DFT results

hexagonal lithium hydride (P63/mmc)
functional: DFT-r2SCAN
r2SCAN electronic dielectric constant: 3.26
experiment: LiH (Fm-3m): electronic permittivity 3.6 (table mostly at 300 K)